When YAl3(BO3)3(OH)3 (space group R3) is calculated with r2SCAN+rVV10, the net magnetization is 0.00 μB per atom. When In2SrO4 (space group Cmcm, No. 63) is calculated with DFT-r2SCAN, the net magnetization is 0.00 μB per atom. When Th3LaC2As2 (space group R-3m, No. 166) is calculated with DFT-PBEsol, the net magnetization is 0.00 μB per atom. We ran r2SCAN+rVV10 on Cs3AlBi2 (space group C2/m) and found that its net magnetization is 0.00 μB per atom.